[WC] orthorhombic Zr2MgAl in No. 65: DOS near EF (about ±0.2 eV) = 0.812 states/eV per atom
[rev-vdW-DF2] tetragonal LiAlSe2 in No. 115: bulk modulus B0 = 22 GPa
[r2SCAN+D3(BJ)+SOC] trigonal TiSnS2Te2 in No. 156, on the lattice of ZrSnS2Te2: DOS near EF (about ±0.2 eV) = 0.187 states/eV per atom
[r2SCAN] LuBiO3 in R-3, at 8 GPa: theoretical minimum vertical band gap = 2.963 eV
[PBEsol] Ge in P43212, +3% biaxial strain in the (001) plane: strain energy Es = 16.67 meV per atom, mean in-plane normal stress in the tension-positive convention = 4.129 GPa
[PBEsol] orthorhombic HZnOF in No. 62, +1.5% shear strain between [100] and [010]: strain energy Es = 0.200 meV per atom, σ_shear = 0.455 GPa
[HSE06] karelianite (V2O3), -1% biaxial strain in the (10-10) plane (remark: doubtful): strain energy Es = 2.194 meV per atom, mean in-plane normal stress in the tension-positive convention = -3.422 GPa
[r2SCAN] tetragonal AgPt in No. 129: mass per unit volume = 15.60 g/cc, mean nearest-neighbor separation = 2.793 Å, lattice constant a = 2.794 Å, unit-cell parameter c = 8.261 Å, mean bond length between the Ag site and its 12 nearest neighbours = 2.858 Å
[HSEsol+SOC] cubic HfTaNbIr in No. 216: DOS near EF (about ±0.2 eV) = 0.604 states/eV per atom, Fermi velocity averaged over the Fermi surface = 4.275 10⁵ m/s
[LDA] hexagonal SrAuSi in No. 187: volume = 23.3 Å³ per atom
[r2SCAN] tetragonal Ti4RuPd in No. 123, -3% biaxial strain in the (001) plane (remark: without LO-TO splitting): ω_max(Γ) = 332 cm-1
[PBEsol] tetragonal Rb4OCl2 in No. 139 (remark: without LO-TO splitting): ω_max(Γ) = 252 cm-1
[PBEsol] tetragonal TaNiGa in No. 107: volume = 13.8 Å³ per atom
[r2SCAN] trigonal Ba2SeH2 in No. 164, at 4 GPa: lowest zone-center optical phonon frequency (negative if imaginary) = 79.11 cm-1, average electronic part of the relative permittivity = 4.292, isotropically averaged refractive index n(λ → ∞) = 2.072, extraordinary minus ordinary refractive index = -0.006
[PET-OMAD-S (machine-learned potential)] orthorhombic HgCd4SSe4 in No. 44: lowest zone-center optical phonon frequency (negative if imaginary) = 24.55 cm-1, lattice thermal conductivity at room temperature, averaged over x, y and z = 2.059 W m-1 K-1, κl,avg (300 K, no isotope scattering) = 2.079 W m-1 K-1
[HSE12s] tetragonal BaLaRu2Ge2 in No. 99: DOS near EF (about ±0.2 eV) = 0.566 states/eV per atom
[HISS] chalcopyrite LiInTe2: theoretical energy gap = 2.67 eV; vs experimental value: band gap 1.46 eV (chalcopyrite)
[r2SCAN] D0a TiCu3, -1% uniaxial strain along [100] (remark: without LO-TO splitting): ω_max(Γ) = 279 cm-1
[r2SCAN] Ba2CuAuO4 in P4/mmm, -2% biaxial strain in the (100) plane: lowest zone-center optical phonon frequency (negative if imaginary) = 73.21 cm-1
[SevenNet-l3i5 (machine-learned potential)] trigonal BAl3P3As in No. 156: formation enthalpy = -0.33 eV per atom
[HSE06] D019 Ni3In: magnetic moment = 0.39 μB per atom
[PET-OMat-S (machine-learned potential)] tetragonal Ir4Pt2NiRhAl4 in No. 107: formation enthalpy = -0.57 eV per atom
[HSE06+D3(BJ)] monoclinic Te4O4SeS3 in No. 8: harmonic average of the effective mass of holes over crystal directions = 0.540 m_0, highest phonon frequency at q = 0 for the cell used in the calculation = 653.1 cm-1, ΔE_mix vs. P21/m TeOSe and P21/m TeOS = 1.492 meV per atom
[r2SCAN+rVV10] half-Heusler HfRhBi: volume = 21.4 Å³ per atom